DFT results

the Σ19 (331)[1-10] symmetric tilt grain boundary in bcc W was studied in LAK + Landauer transport (remark: the same calculation in r2SCAN missed its lab check), where its RA product equals 1.80 fΩ m², its average reflection probability R equals 56.3 % and its Landauer conductance divided by cross-sectional area equals 0.3123 ×10¹⁵ S/m².
the fcc Rh(111) / 4 atomic planes of CsCl-type NiAl(110) / fcc Rh(111) junction (listed from the bottom up, matched at 13:7:13 surface cells, strained by up to 1%, close-packed rows parallel, the two leads twinned) was studied in PBEsol + Landauer transport (remark: the same calculation in r2SCAN missed its lab check on sharp joins of pure metals; an idealized interface), where its RA product equals 1.10 fΩ m², its average reflection probability R equals 70.7 % and its Landauer conductance divided by cross-sectional area equals 0.6437 ×10¹⁵ S/m².
the asymmetric 51.7° grain boundary (6 -8 5)/(2 0 -1) (Σ25) in fcc Rh was studied in r2SCAN + Landauer transport (remark: this method missed its lab check), where its RA product equals 0.432 fΩ m², its average electron reflection coefficient, incident from the (6 -8 5) grain equals 48.7 %, its average electron reflection coefficient, incident from the (2 0 -1) grain equals 51.0 % and its Landauer conductance divided by cross-sectional area equals 1.153 ×10¹⁵ S/m².
Within r2SCAN + Landauer transport, the bcc Mo(110)/melt-quenched TaN/bcc Mo(110) junction with a TaN thickness of about 10 Å (lowest-energy structure of 3 small-cell samples, stack written from bottom to top, close-packed directions parallel) (remark: this method missed its lab check on sharp joins of pure metals; a learned potential made the glass) is found to have a RA product of 4.32 fΩ m², an average reflection probability R of 83.3 % and a Landauer conductance divided by cross-sectional area of 0.1928 ×10¹⁵ S/m².
the MnP-type NiSi(010) / rock-salt TiN(001) junction (stacking from bottom to top, 5:16 coincidence cell, strain ≤ 2.4%, close-packed rows rotated by 3° from one crystal to the next) was studied in r2SCAN + Landauer transport (remark: this method missed its lab check on sharp joins of pure metals; an idealized interface; a lower structure may exist), where its RA product equals 2.44 fΩ m², its average reflected fraction of electrons incident from the lower NiSi crystal equals 53.2 %, its average electron reflection probability on incidence from the upper TiN equals 76.4 % and its Landauer conductance divided by cross-sectional area equals 0.2660 ×10¹⁵ S/m².
the Σ21 (541)[-111] symmetric tilt grain boundary in bcc Nb was studied in LAK + Landauer transport (remark: the same calculation in r2SCAN missed its lab check), where its RA product equals 0.544 fΩ m², its average reflection probability R equals 50.1 % and its Landauer conductance divided by cross-sectional area equals 0.9215 ×10¹⁵ S/m².
the Σ3 (44-5)‖(-2-27)[1-10] asymmetric tilt grain boundary in CsCl-type RhAl was studied in PBEsol + Landauer transport (remark: the same calculation in r2SCAN missed its lab check on pure metals' clean boundaries; may not be converged), where its RA product equals 4.10 fΩ m², its average electron reflection coefficient, incident from the (44-5) grain equals 63.5 %, its average electron reflection coefficient, incident from the (-2-27) grain equals 65.5 % and its Landauer conductance divided by cross-sectional area equals 0.1571 ×10¹⁵ S/m².
Ni substituting for Si at the asymmetric 104° grain boundary (2 -3 5)/(-1 0 -1) in MnP-type NiSi (most stable configuration found, antisite areal density 1.58 nm⁻²) was studied in LAK + Landauer transport (remark: the same calculation in r2SCAN missed its lab check on pure metals' clean boundaries; may depend on the cell's size; may not be converged), where its RA product equals 2.00 fΩ m², its average electron reflection coefficient, incident from the (2 -3 5) grain equals 52.7 %, its average electron reflection coefficient, incident from the (-1 0 -1) grain equals 56.0 % and its Landauer conductance divided by cross-sectional area equals 0.2718 ×10¹⁵ S/m².
Within PBEsol + Landauer transport, the hcp Ru(0001) / 7.3 Cl atoms per nm² / CsCl-type NiAl(110) junction (bottom-up layer order, 13:7 surface-cell ratio, up to 1.1% applied strain, close-packed rows parallel) (remark: the same calculation in r2SCAN missed its lab check on sharp joins of pure metals; an idealized interface; a lower structure may exist) is found to have a RA product of 2.37 fΩ m², a mean electron reflection probability for incidence from the lower Ru of 81.1 %, an average electron reflection probability on incidence from the upper NiAl of 69.3 % and a Landauer conductance divided by cross-sectional area of 0.3175 ×10¹⁵ S/m².
Within LAK + Landauer transport, the Σ17 (410)[001] symmetric tilt grain boundary in fluorite CoSi2 (remark: the same calculation in r2SCAN missed its lab check on pure metals' clean boundaries; a lower structure may exist) is found to have a RA product of 1.82 fΩ m², an average reflection probability R of 58.9 % and a Landauer conductance divided by cross-sectional area of 0.3226 ×10¹⁵ S/m².
the (312) twin boundary in θ-CuAl2 was studied in PBEsol + Landauer transport (remark: the same calculation in r2SCAN missed its lab check on pure metals' clean boundaries; may include another fault beside the boundary), where its RA product equals 0.711 fΩ m², its average reflection probability R equals 41.4 % and its Landauer conductance divided by cross-sectional area equals 0.5822 ×10¹⁵ S/m².
Within PBEsol + Landauer transport, the symmetric tilt boundary on the (11-25) plane of hcp osmium, rotation axis [1-100] (remark: the same calculation in r2SCAN missed its lab check) is found to have a RA product of 0.869 fΩ m², an average reflection probability R of 56.4 % and a Landauer conductance divided by cross-sectional area of 0.6493 ×10¹⁵ S/m².
Within r2SCAN + Landauer transport, the Σ11 (332)[1-10] symmetric tilt grain boundary in CsCl-type NiAl (remark: this method missed its lab check on pure metals' clean boundaries) is found to have a RA product of 0.798 fΩ m², an average reflection probability R of 46.1 % and a Landauer conductance divided by cross-sectional area of 0.5774 ×10¹⁵ S/m².
the Σ9 (111)/(-1-15) [1-10] asymmetric tilt boundary in an fcc aluminum bicrystal was studied in LAK + Landauer transport (remark: the same calculation in r2SCAN missed its lab check), where its RA product equals 0.316 fΩ m², its average electron reflection coefficient, incident from the (111) grain equals 29.0 %, its average electron reflection coefficient, incident from the (-1-15) grain equals 32.2 % and its Landauer conductance divided by cross-sectional area equals 0.9681 ×10¹⁵ S/m².
the asymmetric 41.0° grain boundary (1 -11 7)/(3 -3 1) (Σ57) in fcc Cu was studied in r2SCAN + Landauer transport (remark: this method missed its lab check; a lower structure may exist), where its RA product equals 0.193 fΩ m², its average electron reflection coefficient, incident from the (1 -11 7) grain equals 18.8 %, its average electron reflection coefficient, incident from the (3 -3 1) grain equals 17.7 % and its Landauer conductance divided by cross-sectional area equals 0.9463 ×10¹⁵ S/m².
Within LAK + Landauer transport, the bcc-Nb(110)/fcc-Cu(111) heterostructure (stacking from bottom to top, 10:14 coincidence cell, strain ≤ 1.6%, close-packed rows rotated by 9° from one crystal to the next) (remark: the same calculation in r2SCAN missed its lab check; an idealized interface) is found to have a RA product of 0.766 fΩ m², a mean electron reflection probability for incidence from the lower Nb of 63.3 %, a mean reflection coefficient for electrons arriving from the top Cu layer of 39.8 % and a Landauer conductance divided by cross-sectional area of 0.6728 ×10¹⁵ S/m².
Within r2SCAN + Landauer transport, the Cu/TiN/Cu trilayer of fcc Cu(111) and Ti-terminated rock-salt TiN(111), 7 atomic planes thick (layers given from bottom to top, coincidence supercell of 13:9:13 surface cells, strain ≤ 1%, close-packed directions rotated by 14° then 14° from one crystal to the next, both leads in the same orientation) (remark: this method missed its lab check on sharp joins of pure metals; an idealized interface) is found to have a RA product of 3.88 fΩ m², an average reflection probability R of 81.2 % and a Landauer conductance divided by cross-sectional area of 0.2093 ×10¹⁵ S/m².
Within LAK + Landauer transport, the Σ43 (335)[1-10] symmetric tilt grain boundary in rock-salt HfN (remark: the same calculation in r2SCAN missed its lab check on pure metals' clean boundaries) is found to have a RA product of 2.75 fΩ m², an average reflection probability R of 76.1 % and a Landauer conductance divided by cross-sectional area of 0.2768 ×10¹⁵ S/m².
Within PBEsol + spin-orbit coupling + Landauer transport, the Σ31 (7-32)[11-2] symmetric tilt grain boundary in fcc Ir (remark: the same calculation in r2SCAN missed its lab check) is found to have a RA product of 0.539 fΩ m², an average reflection probability R of 51.1 % and a Landauer conductance divided by cross-sectional area of 0.9477 ×10¹⁵ S/m².
the fcc Cu(111) / P63/mmc Al3Ir(11-20) junction (listed from the bottom up, matched at 21:2 surface cells, strained by up to 2.6%, close-packed rows parallel) was studied in PBEsol + Landauer transport (remark: the same calculation in r2SCAN missed its lab check on sharp joins of pure metals; an idealized interface), where its RA product equals 3.49 fΩ m², its mean electron reflection probability for incidence from the lower Cu equals 84.1 %, its average electron reflection probability on incidence from the upper Al3Ir equals 39.0 % and its Landauer conductance divided by cross-sectional area equals 0.1767 ×10¹⁵ S/m².
the (11-23) twin grain boundary in WC-structured TaN was studied in r2SCAN + Landauer transport (remark: this method missed its lab check on pure metals' clean boundaries; sensitive to the cell, as the crystal has few channels), where its RA product equals 52.2 fΩ m², its average reflection probability R equals 58.8 % and its Landauer conductance divided by cross-sectional area equals 0.01127 ×10¹⁵ S/m².
Within r2SCAN + Landauer transport, the fcc Ir(111) / about 10 Å of melt-quenched W2N / fcc Ir(111) junction (the lowest in energy of 3 small samples, listed from the bottom up, close-packed rows parallel, the two leads aligned) (remark: this method missed its lab check on sharp joins of pure metals; a learned potential made the glass) is found to have a RA product of 3.38 fΩ m², an average reflection probability R of 86.5 % and a Landauer conductance divided by cross-sectional area of 0.2561 ×10¹⁵ S/m².
the bcc Mo(110) / 4 atomic planes of W2N (fcc metal with ordered N in half of its octahedral holes)(001) / bcc Mo(110) junction (layers given from bottom to top, coincidence supercell of 8:3:8 surface cells, strain ≤ 2.6%, close-packed directions rotated by 8° then 8° from one crystal to the next) was studied in r2SCAN + Landauer transport (remark: this method missed its lab check on sharp joins of pure metals; an idealized interface; a layer is distorted or partly rebuilt; a lower structure may exist), where its RA product equals 2.38 fΩ m², its average reflection probability R equals 73.3 % and its Landauer conductance divided by cross-sectional area equals 0.3084 ×10¹⁵ S/m².
the L12 Al3Sc(111) / 6 atomic planes of rock-salt TiN(001) / L12 Al3Sc(111) junction (listed from the bottom up, matched at 3:10:3 surface cells, strained by up to 2.3%, close-packed rows parallel, the two leads aligned) was studied in LAK + Landauer transport (remark: the same calculation in r2SCAN missed its lab check on sharp joins of pure metals; an idealized interface), where its RA product equals 4.72 fΩ m², its average reflection probability R equals 71.9 % and its Landauer conductance divided by cross-sectional area equals 0.1522 ×10¹⁵ S/m².